Computed values

Calculations on W6TaN7 in R-3 with optB88-vdW (remark: doubtful: the average over energy may be far from the value at the Fermi level itself, and can even change the other way) yield a N(E) within ~0.4 eV of EF of 0.399 states/eV per atom.
With PBE+D3(BJ), we obtain for TaAlS4 in P-6m2 a N(E) within ~0.4 eV of EF of 0.646 states/eV per atom.
Calculations on Ti3V2Si3 in P63/mcm with PBE yield a N(E) within ~0.4 eV of EF of 0.677 states/eV per atom.
Calculations on Pt2SnSb2Te6 in R3m (-2% biaxial strain in the (0001) plane) with r2SCAN+rVV10 yield a N(E) within ~0.4 eV of EF of 0.448 states/eV per atom.
With PBE, we obtain for Al10WTa in P312 (-2.4% uniaxial strain along [11-20]) (remark: doubtful) a N(E) within ~0.4 eV of EF of 0.294 states/eV per atom.
With SCAN, we obtain for Mn6Pt5Cu in Pmmm a N(E) within ~0.4 eV of EF of 0.340 states/eV per atom, a spin polarization near EF of -17.61 % and a largest atomic spin magnetic moment of 4.111 μ_B.
Calculations on GeBiGa3Te7 in P3m1 (on the lattice of GeBiSb3Te7) with r2SCAN+rVV10 yield a N(E) within ~0.4 eV of EF of 0.404 states/eV per atom.
With PBEsol, we obtain for W3Ti2NbN6 in P3m1 (at 2.5 GPa) a N(E) within ~0.4 eV of EF of 0.396 states/eV per atom.
With r2SCAN, we obtain for BiInAg9Au in Pm a N(E) within ~0.4 eV of EF of 0.260 states/eV per atom.
With revTPSS, we obtain for In3B5As8 in Pm a N(E) within ~0.4 eV of EF of 0.236 states/eV per atom.
Calculations on CrW2O9 in Cmmm (on the lattice of W2MoO9) with PBE yield a N(E) within ~0.4 eV of EF of 0.451 states/eV per atom, a largest atomic spin magnetic moment of 0.000 μ_B and a spin polarization near EF of -13.90 %.
Calculations on Ca3Cu2O4Cl2 in I4/mmm (+2.4% uniaxial strain along [001], other dimensions held) with r2SCAN+D3(BJ)-ATM yield a N(E) within ~0.4 eV of EF of 0.137 states/eV per atom.